Hf3Fe8Ga in R3m / r2SCAN meta-GGA / bulk modulus: 150 GPa
Sr2Pt4In3 in Cmce, (101) surface / r2SCAN meta-GGA / surface energy: 0.91 J/m2
Sc2PdIn8 in P4/mmm / r2SCAN meta-GGA / bulk modulus: 71 GPa
MgHgZn2S4 in I-42m / DD-RSH-CAM with spin-orbit coupling / calculated excess of the least direct gap over the band gap by DD-RSH-CAM: 0.00 eV
Pr2O2(CO3) in Fmm2 / r2SCAN meta-GGA / least Grüneisen parameter of a zone-centre line above 50 cm⁻¹: 0.02 / highest zone-centre line's Grüneisen parameter: 0.25 / highest zone-centre line's slope with pressure: 3.69 cm⁻¹ per GPa / highest vibration at Γ, without the longitudinal shift: 1474 cm⁻¹ / slope with pressure of the highest Raman-active line: 3.69 cm⁻¹ per GPa / bulk modulus under hydrostatic pressure: 99 GPa
AlTi2O5 in Cmcm / HSE06 hybrid DFT / magnetic moment: 0.00 μB/atom
Sc5BiSb4 in C2/m / r2SCAN meta-GGA / bulk modulus: 69 GPa
cubic K2TeCl6 in Fm-3m / BSE on r2SCAN / linear dichroism of the Cl K edge: 0.00 Mb / depth of the Cl K edge's first peak under the conduction band by the Bethe-Salpeter equation: 2.4 eV
SrNi2(AsO4)2 in R-3 / r2SCAN+U / largest atomic moment: 1.71 μB / magnetisation: 0.00 T / lead of parallel spins over the best other order: -4 meV per magnetic atom
Y2B4C in Immm / Meep, on r2SCAN / wire-grid extinction ratio at 365 nm: 19.4 dB / wire-grid transmittance at 365 nm: 66 %
Bi2GeO5 in Cmc21 / r2SCAN meta-GGA / bulk modulus: 67 GPa
Li2ZnSnTe4 in I-42m / Boltzmann equation in r2SCAN / share of the lattice thermal conductivity that is tunnelling between modes at 300 K by the Boltzmann equation in r2SCAN: 1.00 % / ratio of the best direction's lattice thermal conductivity to the worst's at 300 K by the Boltzmann equation in r2SCAN: 2.14 / lattice thermal conductivity in its worst direction at 300 K by the Boltzmann equation in r2SCAN: 3.75 W/(m K) / mean width of the phonons, as a share of their frequency, at 300 K by the Boltzmann equation in r2SCAN: 1.30 % / mean lattice thermal conductivity in r2SCAN at 300 K: 6.6 W/(m K)
(101)-oriented Ag2In2TeS3 surface in C2 / r2SCAN meta-GGA / surface energy: 0.41 J/m2
CaLaHg6 in P-6m2 / r2SCAN meta-GGA / formation energy: -0.46 eV/atom
KLiTe in P4/nmm, temperature: 300, mass of: Li, mass: 39.1 / Boltzmann equation in r2SCAN, with Li's mass set to 39.1 / mean lattice thermal conductivity at 300 K by the Boltzmann equation in r2SCAN, with one element's mass changed: 1.65 W/(m K) / lattice thermal conductivity in its best direction at 300 K by the Boltzmann equation in r2SCAN, with one element's mass changed: 1.91 W/(m K) / lattice thermal conductivity in its worst direction at 300 K by the Boltzmann equation in r2SCAN, with one element's mass changed: 1.14 W/(m K) / ratio of the best direction's lattice thermal conductivity to the worst's at 300 K by the Boltzmann equation in r2SCAN, with one element's mass changed: 1.66 / mean lattice thermal conductivity with one isotope of each element at 300 K by the Boltzmann equation in r2SCAN, with one element's mass changed: 1.68 W/(m K) / mean width of the phonons, as a share of their frequency, at 300 K by the Boltzmann equation in r2SCAN, with one element's mass changed: 1.94 %
MgHg4Te5 in I-4, temperature: 300, grain: 20 / HSE06 hybrid DFT / lattice thermal conductivity along c at 300 K by the Boltzmann equation in HSE06: 1.10 W/(m K)
(2-1-11)-oriented Sc6O surface in P-31m / r2SCAN meta-GGA / work function: 3.26 eV
Ag2HgSnTe4 in I-4, temperature: 300 / HSE06 hybrid DFT / lattice thermal conductivity in its best direction at 300 K by the Boltzmann equation in HSE06: 1.11 W/(m K) / mean lattice thermal conductivity with one isotope of each element at 300 K by the Boltzmann equation in HSE06: 1.08 W/(m K) / share of the heat-carrying phonons' scattering that is by four-phonon collisions at 300 K by the Boltzmann equation in HSE06: 28.3 % / free path beyond which half of the heat is carried at 300 K by the Boltzmann equation in HSE06: 83.4 nm / lattice thermal conductivity along a at 300 K by the Boltzmann equation in HSE06: 1.06 W/(m K) / lattice thermal conductivity along b at 300 K by the Boltzmann equation in HSE06: 1.06 W/(m K)
3C-GeC / r2SCAN meta-GGA / magnetic moment: 0.00 μB/atom
(101)-oriented BiScO4 surface in P2/c / r2SCAN meta-GGA / ionization potential: 6.00 eV
Nb2Rh in P42/mnm / r2SCAN meta-GGA / magnetic moment: 0.00 μB/atom
Cu8Si in I4/mmm / r2SCAN meta-GGA / formation energy: -0.03 eV/atom
(102)-oriented Zr2Zn surface in I4/mmm / r2SCAN meta-GGA / surface energy: 1.83 J/m2
defect chalcopyrite ZnAl2Se4 / r2SCAN+rVV10 / shear modulus: 28 GPa / Young's modulus: 71 GPa